First-principles data

HSE12s predicts that Cd substituting for Pt in A15 V3Pt [Pm-3n] (1 in 8) has an electronic DOS in a window of about ±0.4 eV centered on the Fermi energy of 0.708 states/eV per atom.
vdW-DF-C09 predicts that Sr2Au6Zn3 [R-3c] has an electronic DOS in a window of about ±0.4 eV centered on the Fermi energy of 0.355 states/eV per atom.
PBEsol predicts that Cu3S2Cl2 [I213] has an electronic DOS in a window of about ±0.4 eV centered on the Fermi energy of 0.810 states/eV per atom.
HSE12+SOC predicts that PdPtNi4B2 [Amm2] (remark: doubtful: it relaxed to a cell whose proportions differ from the given one's by over 8%) has an electronic DOS in a window of about ±0.4 eV centered on the Fermi energy of 0.292 states/eV per atom and a mixing energy relative to PtNi<sub>2</sub>B and PdNi<sub>2</sub>B in the Cmcm structure of -2.647 meV atom⁻¹.
MS0 gives Pd<sub>4</sub>Se [P-42<sub>1</sub>c] an electronic DOS in a window of about ±0.4 eV centered on the Fermi energy of 0.536 states/eV per atom.
PBEsol predicts that a neutral vacant Co site (VCo) (site 1 of 5) in IrCo<sub>5</sub> [Cm] (36-atom cell) has an electronic DOS in a window of about ±0.4 eV centered on the Fermi energy of 1.167 states/eV per atom, a spin polarization near the Fermi level of -23.61 %, a net spin magnetization integrated over the cell of 47.8 Bohr magnetons and a largest atomic spin magnetic moment of 1.786 Bohr magnetons.
vdW-DF2 gives B incorporated on the C sublattice (BC) (site 2 of 2) in Ta<sub>4</sub>AuC<sub>3</sub> [P6<sub>3</sub>/mmc] (5.56% B) an electronic DOS in a window of about ±0.4 eV centered on the Fermi energy of 0.389 states/eV per atom.
r2SCAN gives CaPt<sub>7</sub>Bi<sub>2</sub>P<sub>2</sub> [I4/mmm] an electronic DOS in a window of about ±0.4 eV centered on the Fermi energy of 0.336 states/eV per atom.
PBEsol gives CePdP [P63/mmc] an electronic DOS in a window of about ±0.4 eV centered on the Fermi energy of 2.883 states/eV per atom and a largest atomic spin magnetic moment of 0.742 Bohr magnetons.
r²SCAN+rVV10 gives ZrRuSi [P2<sub>1</sub>/m] an electronic DOS in a window of about ±0.4 eV centered on the Fermi energy of 0.481 states/eV per atom.
HSE06 predicts that Cd incorporated on the Ag sublattice (CdAg) in BaMg<sub>2</sub>AgZn [I4mm] (1 in 9) has an electronic DOS in a window of about ±0.4 eV centered on the Fermi energy of 0.581 states/eV per atom.
HSE06 predicts that Ta<sub>7</sub>Cr<sub>6</sub> [R-3m] has an electronic DOS in a window of about ±0.4 eV centered on the Fermi energy of 0.531 states/eV per atom.